## Ir (Fm$\bar{3}$m), substitutional Al on the Ir site at the (111) intrinsic stacking fault
r2SCAN results
remark: not checked against measurements
ΔE$_{seg}$ (site adjacent to the fault plane, nearest position, negative = segregation favored): -0.316 eV

## Cu (Fm$\bar{3}$m), Zn_Cu at the (111) extrinsic stacking fault
RPBE on r2SCAN geometries results
remark: not checked against measurements
ΔE$_{seg}$ (site adjacent to the fault plane, nearest position, negative = segregation favored): -0.015 eV
minimum segregation energy among sites near the fault, negative if attractive: -0.020 eV

## Ru (Fm-3m), Cu on Ru's site at the intrinsic stacking fault on (111)
r2SCAN (VASP) results
remark: not checked against measurements
ΔE$_{seg}$ (site adjacent to the fault plane, nearest position, negative = segregation favored): 0.308 eV
minimum segregation energy among sites near the fault, negative if attractive: -0.065 eV

## SiC (P63mc), V on Si's site at the double Shockley stacking fault (6,2) on (0001), 4H polytype, Zhdanov numbers counted towards the Si face, charge +1
HSE06 on r2SCAN geometries (VASP) results
remark: not checked against measurements; uncertain by about 0.01 eV from the potential step across the fault
energy change on moving the guest from a bulk cubic site on its lower-energy side of the polar fault to the site nearest the fault plane (negative if bound): 0.070 eV
energy change on moving the guest from a bulk cubic site on its lower-energy side of the polar fault to the lowest-energy site near the fault (negative if bound): 0.022 eV